Compound & System & Theory & Remark & ΔE_rxn (electronic) [eV] & Reaction free energy ΔG(T = 200 °C, p_i = 1 bar for each gas) [eV] & Reaction free energy ΔG(T = 300 °C, p_i = 1 bar for each gas) [eV] & Reaction free energy ΔG(T = 400 °C, p_i = 1 bar for each gas) [eV] \\
\hline
reaction Al(CH3)3(g) + 1/4 [CuCl]4(g) → Cu(s) + Al(CH3)2Cl(g) + CH3(g) & - & r2SCAN+rVV10//rev-vdW-DF2 & this method missed its lab check, putting depositions too far uphill & 0.16 & -0.37 & -0.46 & -0.56 \\
reaction MoO2(acac)2(g) + 6 SiH4(g) → Mo(s) + 10/3 CH3CCH(g) + 6 SiO(g) + 37/3 H2(g) & acac: acetylacetonate & RPBE//rev-vdW-DF2 & this method missed its lab check, putting depositions too far uphill & 12.43 & 1.67 & -0.35 & -2.38 \\
reaction Ti(CH3CH(CH3)O)4(g) → Ti(s) + 4 C2H2(g) + 4 CO(g) + 10 H2(g) & - & r2SCAN+rVV10//rev-vdW-DF2 & this method missed its lab check, putting depositions too far uphill & 26.84 & 12.75 & 10.38 & 8.00 \\
net reaction WCl₆(gas) + 3 SiH₄(gas) → W(solid) + 3 SiCl₂(gas) + 6 H₂(gas) & - & rev-vdW-DF2 & this method missed its lab check, putting depositions too far uphill & 0.68 & -2.93 & -3.61 & -4.30 \\
reaction Ti(CH3CH(CH3)O)4(g) + (CH3)2NNH2(g) → TiN(s) + 3 CH3C(CH3)O(g) + CH3CH2CH3(g) + HN(CH3)2(g) + 1/2 H2(g) + H2O(g) & - & r2SCAN+rVV10//rev-vdW-DF2 & this method missed its lab check, putting depositions too far uphill & 1.41 & -2.47 & -3.18 & -3.89 \\
the reaction ZrCl4(g) + 8 SiH3Cl(g) → ZrSi2(s) + 6 SiCl2(g) + 12 H2(g) & - & rev-vdW-DF2 & this method missed its lab check, putting depositions too far uphill & 7.92 & 2.09 & 1.01 & -0.08 \\
the reaction 6 [AlH(CH3)2]2(g) + 1/2 [ScCl3]2(g) → Al3Sc(s) + 6 Al(CH3)3(g) + 3 Al(CH3)2Cl(g) + 6 H2(g) & - & optB88-vdW//rev-vdW-DF2 & this method missed its lab check, putting depositions too far uphill & 4.42 & -1.73 & -2.90 & -4.08 \\
deposition of HfSi₂(s) from HfBr₄(g) and 4 SiH₄(g), releasing 2 SiBr₂(g) and 8 H₂(g) & - & RPBE//rev-vdW-DF2 & this method missed its lab check, putting depositions too far uphill & 3.66 & 0.61 & 0.04 & -0.54 \\
reaction Ru(C6H6)(chd)(g) + Al(C2H5)3(g) → RuAl(s) + 2 C6H6(g) + 3 C2H4(g) + 5/2 H2(g) & chd: 1,3-cyclohexadiene & optB88-vdW//rev-vdW-DF2 & this method missed its lab check, putting depositions too far uphill & 0.28 & -3.78 & -4.49 & -5.19 \\
reaction 2 MoCl5(g) + 10/3 (CH3)2NNH2(g) → Mo2N(s) + 10/3 CH3NCH2(g) + 7/6 N2(g) + 10 HCl(g) & - & rev-vdW-DF2 & this method missed its lab check, putting depositions too far uphill & 2.06 & -5.37 & -6.64 & -7.92 \\
reaction Ni(tmeda)Cl2(g) + 4/7 N2O(g) → Ni(s) + 6/7 tmeda(g) + 2/7 HCN(g) + 4/7 CO(g) + 4/7 N2(g) + 2 HCl(g) & tmeda: tetramethylethylenediamine & RPBE//rev-vdW-DF2 & this method missed its lab check, putting depositions too far uphill & 0.19 & -2.26 & -2.69 & -3.13 \\
reaction Ru(hfac)2(CO)2(g) + Si2H6(g) → Ru(s) + 2 SiH3OC(CF3)(CHC(CF3)(O))(g) + 2 CO(g) & hfac: hexafluoroacetylacetonate & r2SCAN+rVV10//rev-vdW-DF2 & this method missed its lab check, putting depositions too far uphill & 1.60 & -0.25 & -0.61 & -0.97 \\
reaction Mo((CH3)3CN)2(N(CH3)2)2(g) + NH3(g) → MoN(s) + 2 CH3C(CH2)CH3(g) + 4 HCN(g) + 13/2 H2(g) & - & rev-vdW-DF2 & this method missed its lab check, putting depositions too far uphill & 8.61 & -0.13 & -1.59 & -3.05 \\
the reaction Rh(CH2CHCH2)(CO)2(g) + 17/6 O3(g) → Rh(s) + 3 CO2(g) + 2 CO(g) + 5/2 H2O(g) & - & RPBE//rev-vdW-DF2 & this method missed its lab check, putting depositions too far uphill & -20.48 & -22.74 & -23.22 & -23.69 \\
the reaction HfCl4(g) + 3 SiH4(g) → HfSi(s) + 2 SiCl2(g) + 6 H2(g) & - & rev-vdW-DF2 & this method missed its lab check, putting depositions too far uphill & 3.33 & 0.83 & 0.36 & -0.12 \\
reaction 6 Ni(s) + Si2H6(g) → 2 Ni3Si(s) + 3 H2(g) & - & r2SCAN+rVV10//rev-vdW-DF2 & not checked against measurements & -4.04 & -5.07 & -5.26 & -5.46 \\
reaction TaH3Cp2(g) + Si2Cl6(g) + 19/6 H2(g) → TaSi2(s) + 10/3 CH3CCH(g) + 6 HCl(g) & - & RPBE//rev-vdW-DF2 & this method missed its lab check, putting depositions too far uphill & 6.90 & 3.33 & 2.58 & 1.85 \\
reaction [CuI]3(g) → 3 CuI(s) & - & optB88-vdW//rev-vdW-DF2 & this method missed its lab check, putting depositions too far uphill & -1.81 & -0.91 & -0.73 & -0.56 \\
the reaction TiI4(g) + 3/2 Si3H8(g) → TiSi2(s) + SiI4(g) + 3 H2(g) + 3/2 SiH4(g) & - & rev-vdW-DF2 & this method missed its lab check, putting depositions too far uphill & -0.50 & -1.83 & -2.07 & -2.32 \\
the reaction Co(iPr-amd)2(g) + 2 SiH4(g) → CoSi2(s) + 4 CH3CCH(g) + 2 CH3CN(g) + 10 H2(g) + N2(g) & iPr-amd: N,N'-diisopropylacetamidinate & RPBE//rev-vdW-DF2 & this method missed its lab check, putting depositions too far uphill & 8.76 & -2.88 & -4.88 & -6.90 \\
reaction Mo5Si3(s) + Mo(CO)6(g) → 3 SiO2(s) + 6 MoC(s) & - & rev-vdW-DF2 & this method missed its lab check, putting depositions too far uphill & -16.40 & -14.32 & -13.88 & -13.43 \\
the reaction Sc(Me-amd)Cp2(g) + SiH3CH3(g) → ScSi(s) + 5/2 CpH(g) + 3/2 HCN(g) + 9/4 H2(g) + 1/4 N2(g) + CH4(g) & Me-amd: N,N'-dimethylacetamidinate & rev-vdW-DF2 & this method missed its lab check, putting depositions too far uphill & 5.61 & 1.55 & 0.81 & 0.08 \\
reaction 13/6 [AlCl3]2(g) + ZrI4(g) + 13/2 H2(g) → ZrAl3(s) + 4/3 AlI3(g) + 13 HCl(g) & - & optB88-vdW//rev-vdW-DF2 & this method missed its lab check, putting depositions too far uphill & 16.46 & 13.08 & 12.39 & 11.72 \\
reaction 3.362 W(s) + CH3CH(CH3)OH(g) → 0.02128 W17O47(s) + 3 WC(s) + 4 H2(g) & - & rev-vdW-DF2 & not checked against measurements & -1.14 & -3.40 & -3.68 & -3.97 \\